Computed values

| crystal | system | functional | remark | trap energy E_T − E_V for the +3/+2 transition, with E_V of 4H-SiC [eV] | trap energy E_T − E_V for the +2/+1 transition, with E_V of 4H-SiC [eV] | trap energy E_T − E_V for the +1/0 transition, with E_V of 4H-SiC [eV] | trap energy E_T − E_V for the 0/-1 transition, with E_V of 4H-SiC [eV] |
|---|---|---|---|---|---|---|---|
| O on C's site with added H near the interface of nitrided SiO2 on the polar faces of 4H-SiC | 0.9 Å into the 4H-SiC from interface 1, the Si face, (0001), of 4H-SiC against nitrided SiO2 | HSE06 | one site in one model; a metastable level; this method missed its lab check | 0.91 | 0.52 | 2.77 | 2.75 |